KHoW2O8 (C2/c) by HSE06 → electronic part of the relative permittivity (εel) 3.86, refractive index 1.97, birefringence δ 0.072, normal-incidence reflectivity from ε∞ 0.106, clamped-ion polarisability 18.2 Å³ per formula unit
orthorhombic ZnO2H2 (P212121) by r2SCAN → static relative permittivity 5.1
rhombohedral MoY6O12 (R-3), at a temperature of 600 K by r2SCAN → lattice thermal conductivity (kL) 2.2 W/mK, lattice contribution to thermal conductivity in the isotopically pure limit 2.2 W/mK, lattice contribution to the thermal conductivity with 100 nm grains 1.9 W/mK, thermal diffusivity of the lattice 0.75 mm²/s, CV 2.88 MJ/(m³ K), specific-heat-weighted anharmonic phonon linewidth in percent of frequency 6.5
tetragonal CuHfGe (I4/mmm), p-type transport by r2SCAN + spin-orbit coupling (remark: The undoped crystal's own electrons and holes change the coefficient by 10 μV/K or more up to 10²¹ per cm³ at 300 K, up to 10²¹ at 600 K and up to 10²¹ at 900 K, and the second set's often at heavier doping and lower temperature too. Those values hang on the overlap, and on giving electrons and holes the same relaxation time. HSE06 gives these bands no gap) → absolute Seebeck coefficient S(T = 300 K) at doping level N = 1e+18 cm⁻³ 0 μV/K, absolute Seebeck coefficient S(T = 300 K) at doping level N = 1e+19 cm⁻³ 0 μV/K, absolute Seebeck coefficient S(T = 300 K) at doping level N = 1e+20 cm⁻³ 0 μV/K, absolute Seebeck coefficient S(T = 300 K) at doping level N = 1e+21 cm⁻³ 0 μV/K